Simulation summary

Compound; Space group; Theory; Bulk elastic modulus [GPa]; measured
Ti6Ge5; Ibam; r2SCAN meta-GGA; 139; -
Zn2GeS4; I-4; r2SCAN meta-GGA; 51; -
Ti3CO; C2/c; r2SCAN meta-GGA; 187; -
Na2MnO3; C2/m; r²SCAN+U; 114; -
CePtSb; F-43m; r2SCAN meta-GGA; 94; -
4H-carborundum; -; r2SCAN meta-GGA; 228; bulk modulus 220 GPa (4H, 300 K, adiabatic, from measured elastic constants)
CaMn3Al9; C2/m; r2SCAN meta-GGA; 83; -
TmPdSn; P-62m; r2SCAN meta-GGA; 108; -
Ca3LaNi2; C2/m; r2SCAN meta-GGA; 26; -
SrLaMnSbO6; Pc; r2SCAN meta-GGA; 144; -
corundum-type dirhodium trioxide; -; r2SCAN meta-GGA; 251; -
X2 phase yttrium monosilicate; -; r2SCAN meta-GGA; 99; bulk modulus 108 GPa (X2, ceramic)
Ni5SnAs; P4/mmm; r2SCAN meta-GGA; 179; -
Fe4Co; Cmmm; r2SCAN meta-GGA; 190; -
Ca2GaN; Cmcm; r2SCAN meta-GGA; 51; -
Cu2AlS3; Cc; r2SCAN meta-GGA; 87; -
Fe3Si; Fm-3m; r2SCAN meta-GGA; 175; -
Li5Cu6(P2O7)4; P-1; r²SCAN+U; 82; -
ThOs2Ge2; I4/mmm; r2SCAN meta-GGA; 178; -
potassium tetrafluoroindate (KInF4); Cmcm; r2SCAN meta-GGA; 41; -
Hg3BeS4; I-42m; r²SCAN+rVV10; 70; -
LuVO3; Pnma; r²SCAN+U; 204; -
Ca4AsBr5; Cmmm; r2SCAN meta-GGA; 31; -
HfMnGe; Pnma; r2SCAN meta-GGA; 129; -